DFT results

formula & system & method & remark & ΔBE(O 1s) relative to the O mean in the defect-free film [eV] \\
\hline
amorphous InGaZnO4 of low density (5.53 g/cm³) & O atom (neighbours Ga at 1.94 Å (which has 5 O), Zn at 2.01 Å (4 O), In at 2.12 Å (5 O), In at 2.20 Å (5 O); 3.3 Å from the defect) at interstitial H (charge -1; as H on metal; nearest metals Zn at 1.6 Å, Zn at 1.7 Å, In at 3.2 Å, In at 3.4 Å and Zn at 3.4 Å) & LAK ΔSCF on r²SCAN geometries & not checked against measurements; a learned potential made the glass; usually not the lowest form at this charge; without the cell's charged background, about 0.2 eV higher per unit of positive charge & -0.07 \\